Calculated properties

1. hydroxylated monoclinic HfO2(-111), with 2.3 terminal OH, 2.3 bridging OH and 2.3 H2O per nm², recoil ejection of H2O from the surface, kick along the outward normal to the group H2O as a whole, which has 1 O-Hf bond to the surface and whose O lies 0.25 Å below the highest atom, 1.31 nm² cell at 0 K: r2SCAN O–Hf bond length to the surface before the recoil 2.28 angstrom, average intra-group O-H bond length before the kick 0.99 angstrom, total Bader charge of the group before recoil 0.02 e, pre-kick Bader charge of the kicked O -1.38 e, average QTAIM charge of the Hf atoms directly bonded to it before the impulse 2.65 e